First-principles data

Crystal, Space group, Theory, Remark, Electron band mass [m_0]
monoclinic C₁₂Cl₈N₄O₂, "C2/m, No. 12", DFT (LDA), doubtful, 8.73